Q: What does HSE06 + one-dimensional multiphonon theory give for a S_O center in InGaZnO4 in P2/m, #10 (cations ordered, O site, first shell of 2 Ga + 2 Zn with mean distance 2.03 Å, m_tot = 1 μB at q = +1 and 0 μB at q = 0, metastable (not lowest-energy) state at q = 0) (remark: one charge is never the lowest (negative U); other routes probably dominate; depends on where the coupling is taken; such values missed their lab check badly, and real capture can be far faster)?
A: The direct nonradiative multiphonon electron capture cross section at T = 300 K, initial charge state +1 is 3.9e-21 cm², the direct nonradiative multiphonon electron capture cross section at T = 150 K, initial charge state +1 is 3.1e-22 cm², the direct nonradiative multiphonon electron capture cross section at T = 450 K, initial charge state +1 is 4e-20 cm², the electron capture coefficient Cn at 300 K by direct multiphonon capture, initial charge state +1 is 9.1e-14 cm³/s and the activation energy of the electron capture cross-section near 300 K, charge state +1 is 0.14 eV.